First-principles data

[r²SCAN ΔSCF on r²SCAN+rVV10 geometries] OH-terminated m-HfO2(-111) (terminal OH: 2.3 nm⁻², bridging OH: 2.3 nm⁻²), Hf atom (in C6H17HfN2; bonded to H and 2 N, and to 2 O of the surface) of the adsorbed product of the step O-Hf(NEtMe)3* → O-HfH(NEtMe)2* + MeN=CHMe (earlier: Hf(NEtMe)4 binds at O-H and loses NEtMe as HNEtMe), surface coverage 0.76 nm⁻² (remark: not checked against measurements; the product may have lower forms; less sure for a transition metal in a compound): Hf 4f7/2 core-level shift (CLS) referenced to Hf coordinated by 4 N in the free Hf(NEtMe)4 molecule = 0.42 eV, initial-state part of the Hf 4f7/2 shift (relative to Hf bonded to 4 N in gaseous Hf(NEtMe)4) = 1.25 eV, final-state (screening) part of the Hf 4f7/2 shift (relative to Hf bonded to 4 N in gaseous Hf(NEtMe)4) = -0.83 eV